| Crystal | Theory | Remark | Log10 of the doping limit per cm³ |
|---|---|---|---|
| SiGe grown at 900 °C with 47% Ge and Ga doping of 10^19.5 cm⁻³ | HSE (25% exact exchange in Si, 33% in Ge) defect energies with mass action | in holes, at the solubility limit | 20.24 |
| 400 °C-annealed CdTe with a ZnTe content of 50% and phosphorus doping of 10^16.8 cm⁻³ (growth conditions: 750 °C, anion share 0.15, 10^0 bar hydrogen) | HSE (33% exact exchange) defect energies in mass action | in holes, at the solubility limit | 18.66 |
| BAs doped to 10^19.6 cm⁻³ with beryllium, grown at 900 °C in 10^−1 bar of hydrogen with the anion chemical potential a fraction 0.5 of the way from the anion-poor to the anion-rich limit, and subsequently annealed at 700 °C | Our DFT code (r²SCAN) | in holes, at the solubility limit | 19.52 |
| WSe2:Nb (N_Nb = 10^19.5 cm⁻³, T_growth = 700 °C, anion share = 0.5) | VASP (PBEsol) | in holes, at the solubility limit | 20.99 |
| Ge co-doped with Ga (10^20 cm⁻³) and Sn (10^20.3 cm⁻³) and grown at 900 °C | VASP (PBEsol with hybrid band edges) | in holes, at the solubility limit | 20.67 |
| (Cd, Te) co-doped AlAs–20% InAs (10^19 cm⁻³ Cd, 10^18.7 cm⁻³ Te) grown at 900 °C and anion share 0.73 | VASP (PBEsol with hybrid band edges) | in holes, at the solubility limit | 17.79 |
| GaAs (Be doping 10^19/cm³, Te doping 10^18.2/cm³, growth temp. 600°C, anion share 0.55) | VASP (PBEsol) | in holes, at the solubility limit | 20.54 |
| MgTe with 10% CdTe, doped with 10^20 cm⁻³ P, grown at 1000 °C with anion share 0.5 and 10^0 bar of hydrogen, annealed at 400 °C | Our DFT code (r²SCAN) | in holes, at the solubility limit | 17.55 |
| 400 °C-annealed InAs with a GaAs content of 47% and zinc doping of 10^18.17 cm⁻³ (growth conditions: 600 °C, anion share 0.6, 10^−1 bar hydrogen) | VASP (PBEsol with hybrid band edges) | in holes, at the solubility limit | 19.46 |
| GaAs, doped with 10^18.9 cm⁻³ Mg and 10^18.8 cm⁻³ Te, grown at 1000 °C with anion share 0.65 and 10^−1 bar of hydrogen, annealed at 475 °C | VASP (PBEsol) | in holes, at the solubility limit | 20.00 |
| GaSe doped to 10^19 cm⁻³ with zinc, grown at 900 °C in 10^0 bar of hydrogen with the anion chemical potential a fraction 1 of the way from the anion-poor to the anion-rich limit, and subsequently annealed at 600 °C | VASP (PBEsol with hybrid band edges) | in holes, at the solubility limit | 15.70 |
| AlSb:Be (N_Be = 10^19.5 cm⁻³, T_growth = 900 °C, anion share = 1) | VASP (PBEsol with hybrid band edges) | in holes, at the solubility limit | 19.59 |
| GaSb:Zn (N_Zn = 10^19.3 cm⁻³, T_growth = 700 °C, anion share = 0.5) | Our DFT code (r²SCAN) | in holes, at the solubility limit | 20.72 |
| MoS2:Nb (N_Nb = 10^19.8 cm⁻³, T_growth = 1100 °C, anion share = 1) | VASP (PBEsol with hybrid band edges) | in holes, at the solubility limit | 19.96 |
| WS2, doped with 10^20.7 cm⁻³ Nb, grown at 600 °C with anion share 0 | Our DFT code (r²SCAN) | in holes, at the solubility limit | 19.52 |
| SnSe:Na (N_Na = 10^18.92 cm⁻³, T_growth = 450 °C, anion share = 1) | Our DFT code (r²SCAN) | in holes, at the solubility limit | 20.29 |